{"compound": "Sr2GdBiO6", "space_group": "P2_1/c, monoclinic", "method": "PBE+U", "magnetic moment [μB per atom]": 0.70}
{"compound": "MnFe3", "space_group": "R-3m, rhombohedral", "system": "+1% biaxial strain in the (11-20) plane", "method": "DFT-PBEsol", "magnetic moment [μB per atom]": 1.79}
{"compound": "TiCo", "space_group": "Pm-3m, cubic", "system": "-1.5% biaxial strain in the (001) plane", "method": "DFT (LDA)", "magnetic moment [μB per atom]": 0.00}
{"compound": "Mn3O4", "space_group": "I41/amd", "system": "+2% biaxial strain in the (100) plane, other dimensions held", "method": "DFT-PBEsol", "remark": "not the ground state", "magnetic moment [μB per atom]": 1.85, "observed": "unstrained Mn3O4 (body-centred tetragonal, I41/amd): saturation moment per atom = 0.264 μB"}